DFT results

compound & case & theory & remark & segregation energy from an interstitial site in bulk Al3Sc (negative if bound) (most stable site) [eV] \\
\hline
interstitial H at the Σ3 (112)[1-10] symmetric tilt grain boundary in L12 Al3Sc & one solute per 1.64 nm² of boundary area & DFT (PBEsol) & not checked against measurements & -0.69 \\